In1 Pt3 (#194), (0001) facet, film thickness 6.9 Å; r2SCAN+rVV10; work function 5.20 eV
Cd1 Sb2 Si1 (#122), (110) facet, film thickness 9.0 Å; HISS; electron affinity 4.30 eV
S7 Se1 Sn3 Ta1 (#156); TM; density of states within about 0.4 eV of the Fermi level 0.188 states/eV per atom
Cd2 Se1 Te1 (#129), (100) facet, film thickness 4.2 Å; r2SCAN meta-GGA; ionization energy 4.95 eV
Ga4 S1 Se1 Te4 (#8); DFT (PBEsol); bulk modulus 27 GPa
Mn1 Sb1 Ti1 (#194), (11-20) facet, film thickness 6.7 Å; DFT (PBEsol) (remark: doubtful); surface energy 1.16 J/m2
triclinic copper(II) tungstate, (110) facet, film thickness 3.4 Å; DFT (PBEsol) (remark: not the ground state); electron affinity 6.50 eV
In1 Ni2 Zn1 (#139); DFT (PBEsol); volume 13.2 Å³/atom